Calculated properties

tetragonal Mg$_{3}$TiCo$_{2}$Rh$_{2}$ (space group No. 115) by MACE-MPA-0 (machine-learned potential) → mixing enthalpy with respect to P4/mmm Mg$_{3}$TiRh$_{4}$ and P4/mmm Mg$_{3}$TiCo$_{4}$ 2.435 meV per atom